Calculated properties

PET-OMat-S (machine-learned potential) predicts that a neutral C vacancy (next to 1 Nb, 3 Ta and 2 V) in VTa2NbC4 [I-4m2] (32-atom cell, from the pure elements) has an E_f of -0.15 eV.